First-principles data

- ordered Mg0.5Zn0.5O (I41/amd), -2.4% uniaxial strain along [001]: PBEsol (remark: without LO-TO splitting) ω_max(Γ) 540 1/cm
- Cr3CoSn2 (P4mm): LDA density of states within about 0.4 eV of the Fermi energy 1.245 states/eV per atom, largest atomic spin magnetic moment 0.000 μ_B
- Rb2LiYBr6 elpasolite (Fm-3m): HSE06 calculated E_g 5.37 eV
- HfZrZnGa (F222): r2SCAN+SOC calculated E_g 0.00 eV
- CrNi3 (Pm-3m), on the lattice of CrIr3: r²SCAN (remark: doubtful: the cells may be in different spin or electronic states, so their differences needn't come from the stated change) magnetization M 1.27 μB/atom
- TiMoN2 (Pmmn): r²SCAN formation enthalpy -1.20 eV/atom
- 3R-MoS2 (R3m), +3% uniaxial strain along [11-20]: GFN1-xTB (tight binding) (remark: doubtful: it relaxed to a cell whose proportions differ from the given one's by over 8%) calculated E_g 0.90 eV
- Li2CdPbBr6 (R3): r²SCAN lowest optical-branch frequency at the BZ center (negative for an imaginary mode) 46.83 1/cm, relative permittivity ε_r (electronic contribution, averaged over directions) 4.023, static refractive index n(0) averaged over directions 2.006, signed birefringence (n_ε − n_ω) -0.011